1. Ga3As2Sb (space group P-4m2), neutral Sb-on-As antisite (site 3 of 3), 24-atom cell: PBEsol calculated E_LUMO − E_HOMO 0.000 eV
2. B2 PdAl (space group Pm-3m, cubic), Au incorporated on the Pd sublattice, 1 out of 16: LDA electronic DOS in a window of about ±0.4 eV centered on the Fermi energy 0.325 states/eV per atom